La₁₂Ni₆Cd (Im3̄); GGA-PBE; maximum atom-resolved spin moment 0.000 Bohr magnetons
PtCu (P6̄m2); GGA-PBE; near-Fermi-level density of states (DOS, window half-width ≈ 0.2 eV) 0.426 states/eV per atom; average Fermi velocity 7.429 10⁵ m/s; isotropically averaged Drude plasma energy 6.825 eV; ωp (basal plane) 7.578 eV; c-axis unscreened plasma energy 4.989 eV; orientation-averaged ρλ product 8.205 10⁻¹⁶ Ω m²
Sn₂STe (P4/mmm); GGA-PBE; theoretical electronic band gap 0.00 eV
CdZnO₂ (P3m1); GGA-PBEsol (remark: without LO-TO splitting); highest-frequency Γ mode without LO–TO splitting 533 1/cm
LuYAl₂O₆ (R32); r²SCAN; average volume per atom 10.0 Å3/atom
Mg₃ZnO₄ (Cmmm), -2.4% strain along [010], no Poisson relaxation; GW (G₀W₀@PBE); theoretical minimum direct band gap 5.547 eV
ZnTe (P6422); GGA-PBEsol (remark: doubtful); Poisson's ratio (Hill) 0.277 [measured: ZnTe (F-43m): Poisson's ratio 0.31]
Sr₂TiRuO₆ (I4/m), keeping the Sr₂HfRuO₆ lattice; r2SCAN+rVV10; magnetic moment per atom 0.20 Bohr magnetons per atom
MgZrRuZn (F4̄3m); SevenNet-l3i5 (machine-learned potential) (remark: without LO-TO splitting); highest-frequency Γ mode without LO–TO splitting 263 1/cm
BaPbPI (Pmm2); GGA-PBE (remark: without LO-TO splitting); highest-frequency Γ mode without LO–TO splitting 248 1/cm
Cs₄IrPtF₁₂ (P3̄m1); SevenNet-l3i5 (machine-learned potential); average volume per atom 20.1 Å3/atom
InB₂N₃ (C2/m); GGA-PBEsol (remark: doubtful); unit-cell edge length a 14.23 Å; c lattice constant 8.802 Å
GeSi₁₄C (P3m1); PET-OMat-S (machine-learned potential); frequency of the lowest Γ-point optical mode (negative values denote imaginary frequencies) 51.81 1/cm
indium monophosphide (P6₃mc), keeping the InAs lattice; PET-OMAD-S+D3(BJ) (machine-learned potential); VRH shear modulus G 29.57 GPa; modulus of elasticity (Hill average) 71.78 GPa; elastic modulus C11 84.15 GPa; elastic modulus C12 25.95 GPa; elastic modulus C13 15.93 GPa; elastic modulus C33 92.03 GPa [measured: unstrained InP (F-43m): shear modulus 34 GPa, Young's modulus 95 GPa (polycrystal)]
disodium carbonate (C2/m), (001) in-plane biaxial strain of -0.75%; r²SCAN; average electron effective mass 0.61 mₑ
Al₆Sb₅Bi (P4̄m2); r²SCAN; theoretical minimum direct band gap 1.425 eV
InGaO₃ (Cm); revPBE; average electron effective mass 0.19 mₑ
GeSi₇ (Amm2), (100) in-plane biaxial strain of -0.5%; GFN1-xTB (tight binding); ΔE vs. the undeformed cell 0.586 meV per atom; average of the two in-plane principal stresses (tension taken as positive) -0.845 GPa
arsenolite (As2O3) (Fd-3m); rev-vdW-DF2; theoretical electronic band gap 4.02 eV [measured: band gap 4.0 eV (senarmontite type)]
SnHf₃O₈ (P3m1), (0001) in-plane biaxial strain of +1%; LDA; unit-cell edge length a 6.334 Å; c lattice constant 10.09 Å; D_calc 3.707 g cm⁻³; average nearest-neighbor distance ⟨dNN⟩ 1.920 Å; d_min(Sn–first shell) 1.921 Å; d_max from Sn to its first coordination shell 1.925 Å
carbon dioxide (P4₂/mnm); r2SCAN+D4; theoretical electronic band gap 0.80 eV
PdO (Fm-3m); GGA-PBE (remark: doubtful: a missing or small moment may come from starting with too little spin, or none); enthalpy of formation 0.05 eV per atom [measured: PdO (P42/mmc): formation enthalpy -26.9 kcal/mol, or -0.583 eV/atom (298 K)]
K₃Na₃CoO₄ (P6₃mc); r²SCAN; magnetic moment per atom 0.27 Bohr magnetons per atom
PbZnTe₂ (R3m); HSE06@PBE; theoretical electronic band gap 0.74 eV